## CaMgAg₃AuIn₂ [Cm]
PET-OMat-S (machine-learned potential) results
remark: doubtful
formation energy referenced to the R3̄m phases of CaMgAu₄In₂ and CaMgAg₄In₂: 5.158 meV atom⁻¹